DFT results

Y2AgZn3Ga4 (space group P-4m2) by r²SCAN -> first-neighbor distance r(Zn–Ga) 2.38 Å, first-neighbor distance r(Ag–Ga) 2.56 Å, first-neighbor distance r(Y–Zn) 3.15 Å
SbSCl (space group Pnma) by r2SCAN+rVV10 -> first-neighbor distance r(Sb–S) 2.49 Å, first-neighbor distance r(Sb–Cl) 2.80 Å
CaCu3Ga5 (space group #63) by r²SCAN -> first-neighbor distance r(Cu–Ga) 2.36 Å, first-neighbor distance r(Ca–Cu) 3.26 Å
CaNb2Ir2 (space group #139) by r²SCAN -> first-neighbor distance r(Nb–Ir) 2.58 Å, first-neighbor distance r(Ca–Ir) 3.41 Å
TlNiSbS3 (space group #11) by r2SCAN+rVV10 -> first-neighbor distance r(Ni–S) 2.23 Å, first-neighbor distance r(Sb–S) 2.45 Å, first-neighbor distance r(Tl–S) 3.12 Å
Ag4Au7Zn (space group #2) by r²SCAN -> first-neighbor distance r(Au–Zn) 2.58 Å, smallest gold–gold separation d_min 2.71 Å, first-neighbor distance r(Ag–Au) 2.82 Å, smallest silver–silver separation d_min 2.83 Å
Sn5Te6 (space group #12) by r2SCAN+rVV10 -> first-neighbor distance r(Sn–Te) 3.05 Å
Sc3C2 (space group #166) by r2SCAN+rVV10 -> first-neighbor distance r(Sc–C) 2.19 Å